According to r2SCAN meta-GGA, Sr3Rh2Sb2 (space group Pbcm) has a mass per unit volume of 6.33 g/cm^3, a formation energy with respect to competing phases of -21 meV per atom, an energy of cohesion of 3.97 eV/atom and a density of states at the Fermi level of 0.28 per eV per atom.
At the r2SCAN+rVV10 level, In4AsP3 (space group I-42m) shows a mass per unit volume of 4.98 g/cm^3, a formation energy with respect to competing phases of 2 meV per atom and an energy of cohesion of 3.39 eV/atom.
According to r2SCAN meta-GGA, SrTi2O5 (space group Cmcm) has a mass per unit volume of 4.48 g/cm^3, a formation energy with respect to competing phases of 65 meV per atom and an energy of cohesion of 6.51 eV/atom.
At the r2SCAN+rVV10 level, Tl2B12H12 (space group Fm-3) shows a mass per unit volume of 3.10 g/cm^3, a formation energy with respect to competing phases of -138 meV per atom and an energy of cohesion of 4.39 eV/atom.
At the DFT (PBEsol) level, SmNiTl (space group P-62m) shows a mass per unit volume of 11.16 g/cm^3 and a density of states at the Fermi level of 0.91 per eV per atom.
According to r2SCAN meta-GGA, Mg6GaO8 (space group Fm-3m) has a mass per unit volume of 3.87 g/cm^3, a formation energy with respect to competing phases of 105 meV per atom, an energy of cohesion of 5.02 eV/atom and a density of states at the Fermi level of 0.26 per eV per atom.
According to r2SCAN+U, ZnV3O7 (space group Pnma) has a mass per unit volume of 4.09 g/cm^3 and a formation energy with respect to competing phases of 40 meV per atom.
According to r2SCAN meta-GGA, CaYCu3 (space group Cmcm) has a mass per unit volume of 5.18 g/cm^3, a formation energy with respect to competing phases of 29 meV per atom, an energy of cohesion of 3.74 eV/atom and a density of states at the Fermi level of 0.64 per eV per atom.